[rVV10] Bi3InSb2Te9 (space group No. 8), sheet, N = 2 layers (remark: doubtful): m_e* = 0.38 mₑ
[r2SCAN+SOC] Mg3Y3Au2Ga (space group No. 189), Vac(Y)^{0} defect, 27-atom supercell: DOS within ~0.4 eV of E_F = 0.620 states/eV per atom
[DFT (LDA)] (100) Ga2STe2 surface (space group No. 44), 10.3-Å-thick slab: electron affinity χ = 4.01 eV
[DFT-PBEsol] Co2ZrSi2 (space group I4/mmm): stiffness matrix element C33 = 350.7 GPa, stiffness matrix element C44 = 125.2 GPa, Poisson's ratio ν_H in the Hill approximation = 0.251, speed of sound (longitudinal, polycrystalline) = 7.330 km s⁻¹, shear sound speed (polycrystalline) = 4.227 km s⁻¹, θ_D from the mean sound velocity = 592.0 K
[vdW-DF-cx] (010) Pt5Pd4 surface (space group No. 71), 16.5-Å-thick slab: vacuum work function = 5.06 eV
[BLYP] InBi (indium monobismuthide) (space group No. 129), Mn(In) defect, site fraction 1/16 (remark: doubtful): DOS within ~0.4 eV of E_F = 0.418 states/eV per atom
[DFT-HSE06] (001) VNi3 surface (space group No. 59), 8.7-Å-thick slab (remark: doubtful: it includes the strain energy of another functional's geometry): surface energy σ = 2.42 J m-2
[DFT-r2SCAN] (11-20) IrCo surface (space group No. 187), 6.6-Å-thick slab: surface energy σ = 2.72 J m-2
[DFT-r2SCAN] GaAlNP (space group P3m1): computed VBM–CBM gap = 0.00 eV
[DFT-r2SCAN] VO (space group R-3m), (11-20) surface, 9.2 Å film (remark: doubtful): magnetic moment per atom = 0.64 Bohr magnetons per atom
[rMS-RPBEl] Bi2S2Se, As(Se) defect in a sheet, site fraction 1/7 (remark: doubtful: it includes the strain energy of another functional's geometry): substitution energy E_sub = 1.70 eV
[DFT-PBEsol] Cr2Pt6B, (111) film, ≈14-Å-thick layer, indices in the ordered crystal's lattice basis: DOS within ~0.2 eV of E_F = 0.948 states/eV per atom, spin polarization near the Fermi level = 69.63 %, largest atomic spin magnetic moment = 3.380 Bohr magnetons